Computed values

1. HfZr2N4 in I-42d: HSE06 calculated least direct gap 1.64 eV, calculated band gap with spin-orbit coupling 1.59 eV
2. Ba2Sn3O8 in C2/m: HSE06 calculated least direct gap 4.40 eV, calculated band gap with spin-orbit coupling 3.87 eV
3. Cd4SiS6 in Cc: HSE06 calculated least direct gap 2.55 eV, calculated band gap with spin-orbit coupling 2.55 eV [expt.: band gap 2.75 eV (monoclinic)]
4. In5SnSb3Te in P1: HSE06 calculated least direct gap 0.23 eV, calculated band gap with spin-orbit coupling 0.00 eV, density 5.52 g/cm³, energy above competing phases 11 meV/atom
5. orthorhombic Al2Mo3O12: HSE06 calculated least direct gap 5.48 eV, calculated band gap with spin-orbit coupling 5.42 eV, density 3.39 g/cm³, energy above competing phases -56 meV/atom
6. RbBaPO4 in Pnma: HSE06 calculated least direct gap 6.97 eV, calculated band gap with spin-orbit coupling 6.97 eV
7. La3InTe6 in P2_12_12: HSE06 calculated least direct gap 0.83 eV, calculated band gap with spin-orbit coupling 0.56 eV
8. BiScO4 in Cmmm: r2SCAN calculated least direct gap 0.74 eV
9. InGeSe in R-3m: HSE06+D3 calculated least direct gap 0.79 eV, calculated band gap with spin-orbit coupling 0.76 eV, density 5.61 g/cm³, energy above competing phases 13 meV/atom
10. CsTbCdTe3 in Cmcm: HSE06 (remark: 4f levels left out) calculated least direct gap 2.25 eV, calculated band gap with spin-orbit coupling 1.93 eV
11. Sr3Er2O5Br2 in I4/mmm: HSE06 (remark: 4f levels left out) calculated least direct gap 4.83 eV
12. CaSb4Te7 in P-3m1: HSE06+D3 calculated least direct gap 0.45 eV, calculated band gap with spin-orbit coupling 0.00 eV, density 6.43 g/cm³, energy above competing phases 28 meV/atom